Simulation summary

r2SCAN+rVV10//PBE0-D3(BJ) predicts that the gas-phase reaction Sc(Me-amd)Cp2 → Sc(CH3NC(CH3)NCH2)Cp2 + H (Me-amd: N,N'-dimethylacetamidinate) (remark: not checked against measurements) has a 298 K enthalpy of reaction of 335.2 kJ mol⁻¹. rev-vdW-DF2 gives CHOH adsorbed on the Si-terminated (10-11) surface of hexagonal MoSi2 a Bader charge on the adsorbate (net) of -1.01 e, a ΔΦ (after minus before adsorption) at one adsorbate per 1.07 nm² of -0.01 eV and a highest unscaled harmonic adsorbate frequency ω_max of 3447 1/cm. LAK on r2SCAN geometries gives an O atom (bonded to 3 In; 3.53 Å from the defect) at an O vacancy holding one H (charge -1; as H on metal; the missing O was bonded to 1 In and 2 Ga; nearest metals Ga at 1.7 Å, Ga at 1.9 Å, In at 2.0 Å, In at 3.2 Å and Ga at 3.2 Å) in a-In-Ga-O (cation ratio In:Ga = 3:1) (remark: such values missed their lab check; a learned potential made the glass; it may ionize in a larger cell; metals trap two of the electrons, and in HSE06 such forms are almost never as stable as charge +1) a C_Q(¹⁷O) of 5.00 MHz. HSE06 (partly with r2SCAN force constants) + T-matrix and Boltzmann transport gives a calcium atom occupying a hafnium lattice site in monoclinic hafnium(IV) oxide in No. 14 (charge -2, no free-carrier scattering, 1e20 defects/cm³, averaged over directions) (remark: the same calculation in r2SCAN missed its lab check on dopants that give free carriers; the defect's scattering is probably a little low; the host's anharmonic force constants fit less well than usual) a κL at 200 K of 17.7 W/(m K), a κL at 400 K of 8.72 W/(m K) and a κL at 600 K of 6.00 W/(m K). r2SCAN meta-GGA gives Co migration by the vacancy mechanism in ZrN in Fm-3m (on Zr's site, paired with a vacancy of Zr) (remark: not checked against measurements; activation energies built on it missed their lab check) a migration barrier in all three dimensions of 3.10 eV and a highest saddle-point energy for solute jumps, relative to the most stable solute–vacancy pair of 0.82 eV. ωB97M-V//ωB97X-D3(BJ) gives the gas-phase dissociation AuMe(PH3)⁺ → Au(PH3)⁺ + CH3 (remark: not checked against measurements) a dissociation energy at 0 K of 1.33 eV. a collision-limit estimate on ωB97M(2)//PBE0-D3(BJ) predicts that the gas-phase reaction ZrCl3(OSiH3) → ZrCl3 + OSiH3 (remark: not checked against measurements) has an upper limit of log10 k∞ (k∞ in s⁻¹) at 200 °C of -42.7, an upper limit of log10 k∞ (k∞ in s⁻¹) at 300 °C of -32.0 and an upper limit of log10 k∞ (k∞ in s⁻¹) at 400 °C of -24.5. r2SCAN+rVV10 predicts that ZrO2 with the antipolar Pbca structure (clamped to the polar phase's (111) plane at +1% biaxial strain, in its own lowest orientation) (remark: not checked against measurements) has a minimum pseudocubic lattice parameter of 5.064 Å, an intermediate pseudocubic lattice constant of 5.103 Å and a longest pseudocubic axis of 5.286 Å. RPBE//rev-vdW-DF2 gives the reaction 1/2 Mo3Si(s) + MoOCl4(g) → 2 MoCl2(s) + 1/2 SiO2(s) + 1/2 Mo(s) (remark: this method missed its lab check, putting depositions too far uphill) a ΔE_rxn (electronic) of -2.03 eV, a ΔG_rxn (200 °C, each gas at 1 bar) of -0.84 eV, a ΔG_rxn (300 °C, each gas at 1 bar) of -0.61 eV and a ΔG_rxn (400 °C, each gas at 1 bar) of -0.38 eV. r2SCAN+rVV10 gives an N atom (bonded to H, C and N) of intact adsorbed benzotriazole on bare TiN(100) (coverage 0.86 per nm²) a N–H bond length of 1.00 Å, a N–C bond length of 1.36 Å, a d_N-N of 1.37 Å and a vertical position with respect to the top non-H surface atom prior to adsorption of 3.3 Å. r2SCAN+rVV10//rev-vdW-DF2 predicts that the surface reaction AlBr2I_ads → AlBr2_ads + I_ads on Al3Sc(111), Al/Sc termination (remark: the same calculation in rev-vdW-DF2 missed its lab check; the saddle has no imaginary mode on a rigid slab) has a forward activation barrier from the adsorbed reactant of 0.12 eV and an Ea,app (from the gas-phase reactant) of -2.20 eV. PBEsol with a finer k-mesh on r2SCAN+rVV10 geometries gives a zero-bias MIM junction of FE Hf0.5Zr0.5O2(111) (Pca2_1) with Co(0001) on both sides (6 cation planes thick, ordered alloy, hcp Co strained to fit the film, abrupt single-domain model, polarization counted from cubic fluorite) (remark: the same calculation in r2SCAN+rVV10 missed its lab check; includes any change in the interface's bonding) a switching-induced shift of the electron injection barrier (P away from minus toward the electrode) of 0.02 eV. ωB97M-V/C-PCM//B3LYP-D4 predicts that the aqueous cleavage of the Al-O bond of [Al(OH)3-OSi(OH)3]⁻ (a cluster model of a silicate of Al) by F⁻ (3 further explicit waters, etchant at 1 mol/L, a path on which the metal first binds the new group) (remark: this method missed its lab check; the change with temperature is unreliable; continuum solvation is poor at so high a charge; the metal has fewer neighbors than in many solids, so may react far more easily than its film; the metal may hold too few waters; ωB97M-V's barriers on metals are below measured ones; forms with a further bridge, which can be much lower, were left out) has a log10 of the per-bond transition state theory rate in s⁻¹ at 80 °C in 1 M etchant of 3.9. PBE0-D3(BJ) on r2SCAN+rVV10 geometries predicts that the reaction Si-CH3 + HF → Si-F + CH4 of one molecule with one Si-CH3 bond in hydrogenated amorphous SiC with 42 atomic percent hydrogen (simulated as Si40C44H60) (at the bond with the lowest transition state found) (remark: barely checked against measurements; the glass is a bond-switching model; probably about 0.2 eV too low, to judge by coupled cluster on molecules) has a barrier to reaction from the molecule's energetically most favourable state beside the bond of 1.64 eV. optB88-vdW//rev-vdW-DF2 gives the reaction MoO2Br2* + SiH3* → MoO2Br* + SiH3Br* on Mo(110) (remark: this method puts whole depositions too far uphill) a reaction energy relative to isolated adsorbed species, without coadsorbate interactions of 0.98 eV. RPBE//rev-vdW-DF2 gives the reaction NiO(acac)* → NiO* + acac* on Ni(111) (acac: acetylacetonate) (remark: this method puts whole depositions too far uphill) a reaction energy relative to isolated adsorbed species, without coadsorbate interactions of 0.80 eV. ωB97M(2)//ωB97M-V predicts that the gas-phase reaction SeHCl → Se + HCl (remark: not checked against measurements; the products need a change of spin) has a single-step barrier height in enthalpy at 298 K of 196.5 kJ mol⁻¹. harmonic transition-state theory on r2SCAN+rVV10//rev-vdW-DF2 predicts that the reaction CHNH* → CH* + NH* on Ru(0001) (remark: the same calculation in rev-vdW-DF2 missed its lab check on barriers) has a 200 °C forward rate constant, log10(k/s⁻¹) of 4.5, a 300 °C forward rate constant, log10(k/s⁻¹) of 6.0, a 400 °C forward rate constant, log10(k/s⁻¹) of 7.1 and a log10 of the site-normalized backward rate constant in s⁻¹ at unit coverages, 300 °C of -4.4. rev-vdW-DF2 gives the reaction C2* → 2 C* on Si/Ti-terminated C54-TiSi2(131) (axes a < b < c) (remark: the saddle has no imaginary mode on a rigid slab; the surface itself rearranges; a much lower path may exist) a r‡(C–C), breaking bond of 2.20 Å, a net atomic Bader charges summed over the adsorbate in the transition state of -3.82 e and a ΔE_ZPE‡ for the forward reaction of -0.05 eV. HSE06 ΔSCF on r2SCAN geometries predicts that an O atom (neighbours Ga at 1.95 Å (which has 4 O), Zn at 2.09 Å (4 O), In at 2.13 Å (5 O), In at 2.28 Å (6 O); 2.47 Å from the defect) at an O vacancy (charge +2; the missing O was bonded to 3 In; nearest metals In at 2.2 Å, In at 2.9 Å, In at 3.0 Å, Zn at 3.1 Å and Ga at 3.6 Å) in In-Ga-Zn oxide (amorphous, 2:1:2 metal atomic ratio) (remark: not checked against measurements; a learned potential made the glass; without the cell's charged background, about 0.2 eV higher per unit of positive charge) has an O 1s binding energy relative to the average for oxygen in the defect-free film of 0.64 eV. r2SCAN meta-GGA predicts that the Σ13 (320)[001] symmetric tilt grain boundary in fcc Au (remark: this method missed its lab check) has a specific grain boundary energy of 0.376 J m⁻² and an area-normalized excess volume of 0.27 Å. r2SCAN on r2SCAN+rVV10 geometries gives a C atom (in C5MoO5; bonded to O, and to O and Ir of the surface) of reacted Mo(CO)6 (split into C5MoO5 (on Ir and O) and CO (on Ir)) on O-covered Ir(111) (0.25 ML, fcc sites, 2×2) (coverage 0.98 per nm²) (remark: other products may be lower) a net Bader charge of the carbon atom in the ground state of 1.48 e, a q_Bader(C) with the core hole (hole charge included) of 0.46 e and a Bader electrons gained by the adsorbate upon core-hole creation (overestimates the charge transfer) of 1.57. r2SCAN meta-GGA predicts that Al impurity in NbC (columbium carbide) in No. 225 (rich limits set by the pure elements or spontaneous vacancies, ignoring other compounds) (remark: this method missed its lab check; this route is in doubt) has a Q (V_Nb mechanism, equilibrium, Nb-rich, from the most stable site) of 7.70 eV, an equilibrium Ea for C-vacancy-assisted diffusion from the ground-state site, Nb-rich of 6.30 eV, an equilibrium Ea for Nb-vacancy-assisted diffusion from the ground-state site, C-rich of 7.64 eV and a Q (V_C mechanism, equilibrium, C-rich, from the most stable site) of 6.49 eV. binary-encounter-Bethe (BEB) theory on Hartree-Fock orbitals with an ωB97M-V threshold predicts that gaseous Ru(PF3)4 (name: tetrakis(trifluorophosphine)ruthenium) (remark: not checked against measurements; Hartree-Fock's electronic state may differ from DFT's) has a kiz (Maxwellian, Te = 2 eV) of 3.5e-16 m³/s, a kiz (Maxwellian, Te = 3 eV) of 2.5e-15 m³/s, a kiz (Maxwellian, Te = 5 eV) of 1.7e-14 m³/s and a kiz (Maxwellian, Te = 10 eV) of 1.1e-13 m³/s.